{"compound": "rhombohedral AgAu3O2", "space_group": "R-3m", "system": "+1.5% biaxial strain in the (0001) plane, other dimensions held", "method": "PBEsol", "average nearest-neighbor distance [Å]": 2.074, "shortest bond length from Ag to its first coordination sphere [Å]": 2.317, "longest Ag–neighbour distance in the first coordination sphere [Å]": 2.317}